First-principles data

Task: estimate the PBE0-D3(BJ)//ωB97X-D3(BJ) result for the gas-phase ligand exchange Ti(CH3)2Cp2 + BH3 → TiH(CH3)Cp2 + BH2CH3 (remark: not checked against measurements).
Answer: enthalpy change of the reaction at 298 K -50.8 kJ mol⁻¹

Task: estimate the r²SCAN-D4//ωB97X-D3(BJ) result for the gas-phase protolysis of cyclopentadienylindium(I) with CH$_3$SH to In(CH$_3$S) + CpH.
Answer: enthalpy change of the reaction at 298 K 51.8 kJ mol⁻¹

Task: estimate the r²SCAN-D4//ωB97X-D3(BJ) result for the gas-phase reaction TiBr$_2$I$_2$ + HI → TiBrI$_3$ + HBr (remark: the same calculation in ωB97M-V missed its lab check on transition metals' reaction enthalpies).
Answer: enthalpy change of the reaction at 298 K 11.1 kJ mol⁻¹

Task: estimate the ωB97M-V//ωB97X-D3(BJ) result for the gas-phase protolysis MoOCl3 + N2H4 → MoO(NH2NH)Cl2 + HCl (remark: this method missed its lab check on transition metals' reaction enthalpies).
Answer: enthalpy change of the reaction at 298 K -33.9 kJ mol⁻¹, ΔG$_r$ at 1 bar and 100 °C -21.0 kJ mol⁻¹, ΔG$_r$ at 1 bar and 200 °C -18.3 kJ mol⁻¹, ΔG$_r$ at 1 bar and 300 °C -15.7 kJ mol⁻¹ and ΔG$_r$ at 1 bar and 400 °C -13.4 kJ mol⁻¹